Calculated properties

[r²SCAN] cubic TiS2 [Fd-3m], (110) surface: surface energy σ = 0.58 J m⁻²
[r²SCAN] Ni2V4O9 [Cc, No. 9], (11-1) slab: surface energy σ = 1.32 J m⁻²
[r²SCAN+rVV10] tetragonal GeS2 [I-42d, No. 122]: calculated density = 3.25 g cm⁻³, signed distance to the hull of all other phases (positive above) = -117 meV per atom, energy of cohesion = 3.79 eV/atom [expt.: GeS2 (orthorhombic, Fdd2): density = 2.94 g/cm³ (single crystal); GeS2 (phase not stated): cohesive energy = 3.63 eV per atom (heats of formation)]
[r²SCAN] Nd5Te6 [C2/m, No. 12]: mean atomic volume = 34.5 Å^3/atom
[r²SCAN+rVV10] SrHf(BO3)2 [R-3, No. 148]: mean atomic volume = 12.0 Å^3/atom
[r²SCAN] Sc8C3NCl4 [R-3m], no spin: enthalpy of formation = -1.51 eV/atom
[r²SCAN] LaCo3Ga2 [P6/mmm, No. 191], (20-21) slab: r²SCAN ΔE_ads(H) = -0.87 eV, r²SCAN ΔE_ads(O) = -1.58 eV, r2SCAN adsorption energy of H relative to that of O = 0.71 eV
[r²SCAN+rVV10] AgAu4 [I4/m, No. 87]: compression modulus = 156 GPa